Simulation summary

Task: estimate the r2SCAN result for MnRh4Zn2Sn (P4/mmm).
Answer: DOS at EF 0.44 per eV per atom